DFT results

The reaction WF6 → WF5* + F* on W(110) (clean surface) (1.13 nm² cell) was studied in optB88-vdW//r2SCAN+rVV10 (remark: r2SCAN+rVV10 missed its lab check on barriers), where its transition-state energy (relative to the separated reactants) equals -1.65 eV. Within optB88-vdW//r2SCAN+rVV10, the reaction O-H* + Hf(NMe2)4 → O-Hf(NMe2)3* + HNMe2 (Hf(NMe2)4 = tetrakis(dimethylamido)hafnium) at a full inhibitor layer of hexanethiol (bound by HexSH + OH* → C6H13S* + H2O; 4.2 per nm²), less one molecule per cell, on amorphous HfO2 with 6.7 OH per nm² (1.19 nm² cell) (remark: not checked against measurements; one patch of a glass that a learned potential made; the top may be a constrained point on the way into the layer) is found to have a transition-state energy (relative to the separated reactants) of 0.27 eV and a shift of the transition-state energy by the inhibitor (inhibited less uninhibited surface, each at its best site) of 2.29 eV. MoOCl4 adsorbed on O-precovered Mo(110) (θ = 0.5 ML, threefold hollows, 2×1 structure) (1.12 nm² cell) was studied in optB88-vdW//r2SCAN+rVV10 (remark: not checked against measurements; a lower, reacted state exists; a structure isn't fully relaxed; includes a rearrangement of the surface), where its molecular adsorption energy (negative if bound) equals -2.26 eV. Within transition-state theory on optB88-vdW//r2SCAN+rVV10, the reaction Ru(tmm)(CO)3 → Ru(tmm)(CO)2* + CO* (Ru(tmm)(CO)3 = tricarbonyl(trimethylenemethane)ruthenium) at a full inhibitor layer of pyridine (bound by pyridine → C5H4N* + ½ H2; 4.2 per nm²), less one molecule per cell, on Pt(111) (clean surface) (1.67 nm² cell, gas at 10 Pa) (remark: not checked against measurements; from a constrained structure, not a true saddle; the inhibitors move aside, over an unknown barrier; the top may be a constrained point on the way into the layer; with estimated vibrations) is found to have a Arrhenius activation energy of the reaction from the adsorbed state (250 °C) of 0.72 eV, a log10 of the rate constant of the reaction from the adsorbed state in s⁻¹ (250 °C) of 5.1, a log10 of the reverse rate constant in s⁻¹ (250 °C) of 3.5 and a log10 of the forward rate per site in s⁻¹, ignoring the reverse reaction (250 °C) of -2.4. Within r2SCAN+rVV10, the reaction [C4H9S]* + Cu(hfac)2 → hfac* + [C4H9S]Cu(hfac)* (Cu(hfac)2 = bis(hexafluoroacetylacetonato)copper) at a full inhibitor layer of butanethiol (bound by BuSH → C4H9S* + ½ H2; 6.1 per nm²) on bare Cu(111) (1.48 nm² cell) (remark: a surface atom is drawn up, over an unknown barrier; an inhibitor lifts off the surface, over an unknown barrier; includes a rearrangement of the surface) is found to have a reacting Cu-S distance at the transition state of 2.20 Å, a reacting Cu-O distance at the transition state (shortest of 3) of 1.87 Å and a reacting Cu-O distance at the transition state (longest of 3) of 3.99 Å. Within transition-state theory on rev-vdW-DF2//r2SCAN+rVV10, MoCl5 adsorbed on a full inhibitor layer of aniline (bound by aniline → C6H6N* + ½ H2; 4.0 per nm²) on (2×2) oxygen-covered Ru(0001) surface (¼ ML in threefold hcp sites) (1.76 nm² cell) (remark: not checked against measurements; each molecule is taken to wait as the bound ion; the adsorbed precursor is ionized, so this holds only at about one per cell; with estimated vibrations) is found to have a Arrhenius activation energy of molecular desorption (400 °C) of 1.15 eV, a log10 of the rate constant of molecular desorption in s⁻¹ (250 °C) of 5.8, a log10 of the rate constant of molecular desorption in s⁻¹ (400 °C) of 8.3 and a log10 of the rate constant of molecular desorption in s⁻¹ (550 °C) of 9.8. The initial uptake of dimethylbis(methylcyclopentadienyl)hafnium with no inhibitor on TiN(111) bearing a full monolayer of O on the next N sites, one third of them capped with H, vs. amorphous SiO₂ at 4.1 OH/nm² (precursor at 10 Pa) was studied in transition-state theory on rev-vdW-DF2//r2SCAN+rVV10 (no better than guessing on published processes) (remark: this method missed its lab check on sticking probabilities; first steps on ideal surfaces, not a film's selectivity; one patch of a glass that a learned potential made; the slab has a lower form; this approach missed its lab check on selectivity; uptake on oxidised TiN may be too high), where its log10 of the uptake rate on oxidised TiN over that on SiO2 (150 °C) equals -1.3, its log10 of the uptake rate on oxidised TiN over that on SiO2 (250 °C) equals -0.9 and its log10 of the uptake rate on oxidised TiN over that on SiO2 (350 °C) equals -0.6. The reaction Ru(EtCp)2 → C14H17Ru* + H* (by C-H scission, on the surface's metal atoms; Ru(EtCp)2 = bis(ethylcyclopentadienyl)ruthenium) at a full inhibitor layer of diethyl disulfide (bound by Et2S2 → 2 C2H5S*; 2.8 per nm²), less one molecule per cell, on bare TiN(100) (1.78 nm² cell, gas at 10 Pa) was studied in transition-state theory on r2SCAN+rVV10 (remark: not checked against measurements; other bonds change too; with estimated vibrations), where its log10 of the reverse rate constant in s⁻¹ (250 °C) equals 11.6.